[PBEsol] kesterite Cu2ZnGeTe4, -0.5% isotropic strain within the (001) plane: lowest optical phonon at the zone centre (negative if imaginary) = 52.86 cm⁻¹
[AM05] C15 NbCr2 (space group Fd-3m), +1.5% isotropic strain within the (001) plane: lowest optical phonon at the zone centre (negative if imaginary) = 187.3 cm⁻¹
[r2SCAN] Na2AcScSe4 (space group P2/m): lowest optical phonon at the zone centre (negative if imaginary) = 55.63 cm⁻¹, mean electronic relative permittivity = 5.642, long-wavelength refractive index (mean over directions) = 2.375
[r2SCAN+D3(BJ)] Sn3S5Se (space group P31m), -1.5% isotropic strain within the (0001) plane: lowest optical phonon at the zone centre (negative if imaginary) = 70.45 cm⁻¹
[MACE-MPA-0 (machine-learned potential)] Ag2AsGaO4 (space group P-3m1), lattice fixed to that of Ag2InGaO4: lowest optical phonon at the zone centre (negative if imaginary) = -102.7 cm⁻¹
[HSE06] NiZnTe (space group P4/nmm): lowest optical phonon at the zone centre (negative if imaginary) = 32.01 cm⁻¹
[PBEsol] FeIr4 (space group R-3m): lowest optical phonon at the zone centre (negative if imaginary) = 69.03 cm⁻¹
[r2SCAN] CdHgTe2 (space group R3m): lowest optical phonon at the zone centre (negative if imaginary) = 17.96 cm⁻¹
[r2SCAN+rVV10] MnSF (space group P3m1) (remark: not the ground state): lowest optical phonon at the zone centre (negative if imaginary) = 173.2 cm⁻¹
[PBEsol] Y5In (space group P4/mmm): lowest optical phonon at the zone centre (negative if imaginary) = 60.78 cm⁻¹
[PBEsol] CdSnGeO5 (space group C2/c): lowest optical phonon at the zone centre (negative if imaginary) = 17.17 cm⁻¹, mean electronic relative permittivity = 4.281, long-wavelength refractive index (mean over directions) = 2.069
[r2SCAN] TaMoVCrC2 (space group P4mm), -1% uniaxial strain along [110]: lowest optical phonon at the zone centre (negative if imaginary) = 143.8 cm⁻¹
[BEEF-vdW] TiOsIn2 (space group F-43m): lowest optical phonon at the zone centre (negative if imaginary) = 76.80 cm⁻¹
[GAM] CdGeAsSb (space group Cc): lowest optical phonon at the zone centre (negative if imaginary) = 42.57 cm⁻¹
[r2SCAN] Ga3AlP2As2 (space group P3m1), uniaxial strain ε = +0.8% along [1-100]: lowest optical phonon at the zone centre (negative if imaginary) = 53.75 cm⁻¹, mean electronic relative permittivity = 9.519, long-wavelength refractive index (mean over directions) = 3.085
[SevenNet-l3i5 (machine-learned potential)] SrCuH4 (space group I4/mcm): lowest optical phonon at the zone centre (negative if imaginary) = -373.6 cm⁻¹
[PBEsol] AlB2N3 (space group Cmc21): lowest optical phonon at the zone centre (negative if imaginary) = 208.9 cm⁻¹, mean lattice thermal conductivity at 300 K = 118.5 W/(m K), mean lattice thermal conductivity at 300 K with a single isotope of each element = 124.2 W/(m K)
[r2SCAN+D3(BJ)] monoclinic As2Se3 (space group P21/c), uniaxial strain ε = -3% along [001]: lowest optical phonon at the zone centre (negative if imaginary) = 15.81 cm⁻¹
[PBEsol] SrTiIrIn (space group F-43m): lowest optical phonon at the zone centre (negative if imaginary) = 107.8 cm⁻¹, birefringence (extraordinary less ordinary index) = 0.000
[PBEsol] Co5As (space group Cmmm): lowest optical phonon at the zone centre (negative if imaginary) = 115.0 cm⁻¹
[r2SCAN] hcp Ni: lowest optical phonon at the zone centre (negative if imaginary) = 110.8 cm⁻¹
[vdW-DF2] Na3Sr3AsSb2 (space group P-62m), at 6 gigapascals: lowest optical phonon at the zone centre (negative if imaginary) = 96.72 cm⁻¹
[GFN1-xTB (tight binding)] In4GaP4Sb (space group Imm2), at 6 gigapascals: lowest optical phonon at the zone centre (negative if imaginary) = -47.16 cm⁻¹
[SevenNet-l3i5 (machine-learned potential)] In4BP4Sb (space group R3m), at 3 gigapascals (remark: doubtful: it relaxed to a cell whose proportions differ from the given one's by over 8%): lowest optical phonon at the zone centre (negative if imaginary) = 22.02 cm⁻¹
[PBEsol] Hf3NbN4 (space group I4/mmm): lowest optical phonon at the zone centre (negative if imaginary) = 129.7 cm⁻¹
[PET-OMat-S (machine-learned potential)] Pb2Fe2OS2F2 (space group I4/mmm), at 6 gigapascals: lowest optical phonon at the zone centre (negative if imaginary) = 52.15 cm⁻¹
[r2SCAN] Bi5SbWO12 (space group P1), +1.5% isotropic strain within the (010) plane: lowest optical phonon at the zone centre (negative if imaginary) = 58.53 cm⁻¹, mean electronic relative permittivity = 5.709, long-wavelength refractive index (mean over directions) = 2.389
[r2SCAN] RuPb2 (space group I4/mcm): lowest optical phonon at the zone centre (negative if imaginary) = 45.58 cm⁻¹
[r2SCAN] NiRu (space group P4/mmm): lowest optical phonon at the zone centre (negative if imaginary) = 182.9 cm⁻¹
[r2SCAN] CsLuSeTe (space group R3m): lowest optical phonon at the zone centre (negative if imaginary) = 51.20 cm⁻¹, mean electronic relative permittivity = 5.606, long-wavelength refractive index (mean over directions) = 2.368, birefringence (extraordinary less ordinary index) = -0.244
[r2SCAN+D3(BJ)] 1T-TiTe2 (space group P-3m1), +4.5% shear strain between [1-100] and [11-20]: lowest optical phonon at the zone centre (negative if imaginary) = 102.5 cm⁻¹
[r2SCAN] IrSnTe4 (space group C2/m): lowest optical phonon at the zone centre (negative if imaginary) = 59.74 cm⁻¹